Simulation summary

We ran DFT-r2SCAN on Na impurity in iridium(IV) oxide in P4_2/mnm, tetragonal (rich limits set by the pure elements or spontaneous vacancies, ignoring other compounds) (remark: not checked against measurements) and found that its Q_int (equilibrium, Ir-rich, from the most stable site) is 1.18 eV and its Q_int (equilibrium, O-rich, from the most stable site) is 4.03 eV.
We ran PBEsol on r²SCAN geometries on Al impurity in dinickel silicide in Pnma, orthorhombic (rich limits set by the pure elements or spontaneous vacancies, ignoring other compounds) (remark: not checked against measurements) and found that its Q_int (equilibrium, Ni-rich, from the most stable site) is 6.08 eV and its Q_int (equilibrium, Si-rich, from the most stable site) is 4.46 eV.
We ran PBEsol on r²SCAN geometries on Pd impurity in ditantalum carbide in P-3m1, trigonal (rich limits set by the pure elements or spontaneous vacancies, ignoring other compounds) (remark: not checked against measurements) and found that its Q_int (equilibrium, Ta-rich, from the most stable site) is 6.60 eV and its Q_int (equilibrium, C-rich, from the most stable site) is 7.60 eV.
We ran RPBE on r²SCAN geometries on Cd impurity in titanium(IV) carbide in Fm-3m, cubic (rich limits set by the pure elements or spontaneous vacancies, ignoring other compounds) (remark: not checked against measurements) and found that its Q_int (equilibrium, Ti-rich, from the most stable site) is 7.51 eV and its Q_int (equilibrium, C-rich, from the most stable site) is 7.01 eV.
When Ag impurity in hafnium(IV) carbide in Fm-3m, cubic (rich limits set by the pure elements or spontaneous vacancies, ignoring other compounds) is calculated with PBEsol on r²SCAN geometries (remark: not checked against measurements), the Q_int (equilibrium, Hf-rich, from the most stable site) is 7.10 eV and the Q_int (equilibrium, C-rich, from the most stable site) is 5.88 eV.
We ran optB86b-vdW on r²SCAN geometries on Mn impurity in molybdenum monocarbide in P-6m2, hexagonal (rich limits set by the pure elements or spontaneous vacancies, ignoring other compounds) (remark: not checked against measurements) and found that its Q_int (equilibrium, Mo-rich, from the most stable site) is 6.21 eV and its Q_int (equilibrium, C-rich, from the most stable site) is 6.66 eV.
When Ta impurity in zirconium disilicide in Cmcm, orthorhombic (rich limits set by the pure elements or spontaneous vacancies, ignoring other compounds) is calculated with DFT-r2SCAN (remark: not checked against measurements), the Q_int (equilibrium, Zr-rich, from the most stable site) is 3.91 eV and the Q_int (equilibrium, Si-rich, from the most stable site) is 5.33 eV.
When Fe impurity in divanadium nitride in P-31m, trigonal (rich limits set by the pure elements or spontaneous vacancies, ignoring other compounds) is calculated with PBEsol on r²SCAN geometries (remark: not checked against measurements), the Q_int (equilibrium, V-rich, from the most stable site) is 3.26 eV and the Q_int (equilibrium, N-rich, from the most stable site) is 4.95 eV.
When Ir impurity in nickel disilicide in Fm-3m, cubic (rich limits set by the pure elements or spontaneous vacancies, ignoring other compounds) is calculated with RPBE on r²SCAN geometries (remark: not checked against measurements), the Q_int (equilibrium, Ni-rich, from the most stable site) is 4.03 eV and the Q_int (equilibrium, Si-rich, from the most stable site) is 4.76 eV.
We ran optB86b-vdW on r²SCAN geometries on Ti impurity in iridium monosilicide in Pnma, orthorhombic (rich limits set by the pure elements or spontaneous vacancies, ignoring other compounds) (remark: not checked against measurements) and found that its Q_int (equilibrium, Ir-rich, from the most stable site) is 3.07 eV and its Q_int (equilibrium, Si-rich, from the most stable site) is 3.55 eV.
When dissolved Be in WN in Pm-3m (rich limits set by the pure elements or spontaneous vacancies, ignoring other compounds) is calculated with DFT-r2SCAN (remark: not checked against measurements), the Q_int (equilibrium, W-rich, from the most stable site) is 6.11 eV and the Q_int (equilibrium, N-rich, from the most stable site) is 6.11 eV.
When Mg impurity in columbium carbide in Fm-3m, cubic (rich limits set by the pure elements or spontaneous vacancies, ignoring other compounds) is calculated with optB86b-vdW on r²SCAN geometries (remark: not checked against measurements; this route is in doubt), the Q_int (equilibrium, Nb-rich, from the most stable site) is 9.41 eV and the Q_int (equilibrium, C-rich, from the most stable site) is 9.54 eV.
When dissolved Os in TaC in Fm-3m (rich limits set by the pure elements or spontaneous vacancies, ignoring other compounds) is calculated with optB86b-vdW on r²SCAN geometries (remark: not checked against measurements), the Q_int (equilibrium, Ta-rich, from the most stable site) is 8.27 eV and the Q_int (equilibrium, C-rich, from the most stable site) is 8.87 eV.
We ran RPBE on r²SCAN geometries on dissolved V in TaN in P-62m (rich limits set by the pure elements or spontaneous vacancies, ignoring other compounds) (remark: not checked against measurements; may not be converged with the cell's size; this route is in doubt) and found that its Q_int (equilibrium, Ta-rich, from the most stable site) is 8.33 eV and its Q_int (equilibrium, N-rich, from the most stable site) is 10.29 eV.
We ran DFT-r2SCAN on Sb impurity in titanium monosilicide in Pnma, orthorhombic (rich limits set by the pure elements or spontaneous vacancies, ignoring other compounds) (remark: not checked against measurements) and found that its Q_int (equilibrium, Ti-rich, from the most stable site) is 7.86 eV and its Q_int (equilibrium, Si-rich, from the most stable site) is 6.25 eV.
When dissolved V in Mo2C in Pbcn (rich limits set by the pure elements or spontaneous vacancies, ignoring other compounds) is calculated with RPBE on r²SCAN geometries (remark: not checked against measurements), the Q_int (equilibrium, Mo-rich, from the most stable site) is 5.62 eV and the Q_int (equilibrium, C-rich, from the most stable site) is 5.89 eV.
We ran DFT-r2SCAN on V impurity in dititanium nitride in P4_2/mnm, tetragonal (rich limits set by the pure elements or spontaneous vacancies, ignoring other compounds) (remark: not checked against measurements) and found that its Q_int (equilibrium, Ti-rich, from the most stable site) is 4.44 eV and its Q_int (equilibrium, N-rich, from the most stable site) is 6.64 eV.
When Re impurity in Ta4N5 in I4/m, tetragonal (rich limits set by the pure elements or spontaneous vacancies, ignoring other compounds) is calculated with RPBE on r²SCAN geometries (remark: not checked against measurements; this route is in doubt), the Q_int (equilibrium, Ta-rich, from the most stable site) is 5.06 eV and the Q_int (equilibrium, N-rich, from the most stable site) is 6.82 eV.
We ran optB86b-vdW on r²SCAN geometries on Cr impurity in titanium disilicide in Fddd, orthorhombic (rich limits set by the pure elements or spontaneous vacancies, ignoring other compounds) (remark: not checked against measurements; this route is in doubt) and found that its Q_int (equilibrium, Ti-rich, from the most stable site) is 2.21 eV and its Q_int (equilibrium, Si-rich, from the most stable site) is 3.86 eV.
We ran RPBE on r²SCAN geometries on Ag impurity in zirconium(IV) carbide in Fm-3m, cubic (rich limits set by the pure elements or spontaneous vacancies, ignoring other compounds) (remark: not checked against measurements) and found that its Q_int (equilibrium, Zr-rich, from the most stable site) is 6.17 eV and its Q_int (equilibrium, C-rich, from the most stable site) is 5.30 eV.
We ran PBEsol on r²SCAN geometries on Fe impurity in tungsten monocarbide in P-6m2, hexagonal (rich limits set by the pure elements or spontaneous vacancies, ignoring other compounds) (remark: not checked against measurements) and found that its Q_int (equilibrium, W-rich, from the most stable site) is 6.72 eV and its Q_int (equilibrium, C-rich, from the most stable site) is 7.21 eV.
When Zn impurity in zirconium boride in P6/mmm, hexagonal (rich limits set by the pure elements or spontaneous vacancies, ignoring other compounds) is calculated with optB86b-vdW on r²SCAN geometries (remark: not checked against measurements; may not be converged with the cell's size; this route is in doubt), the Q_int (equilibrium, Zr-rich, from the most stable site) is 9.49 eV and the Q_int (equilibrium, B-rich, from the most stable site) is 9.32 eV.
We ran RPBE on r²SCAN geometries on Pt impurity in trimolybdenum silicide in Pm-3n, cubic (rich limits set by the pure elements or spontaneous vacancies, ignoring other compounds) (remark: not checked against measurements; a lower, disordered structure isn't counted; this route is in doubt) and found that its Q_int (equilibrium, Mo-rich, from the most stable site) is 7.13 eV and its Q_int (equilibrium, Si-rich, from the most stable site) is 5.90 eV.
We ran PBEsol on r²SCAN geometries on dissolved Sn in TiB2 in P6/mmm (rich limits set by the pure elements or spontaneous vacancies, ignoring other compounds) (remark: not checked against measurements; may not be converged with the cell's size; this route is in doubt) and found that its Q_int (equilibrium, Ti-rich, from the most stable site) is 10.20 eV and its Q_int (equilibrium, B-rich, from the most stable site) is 12.99 eV.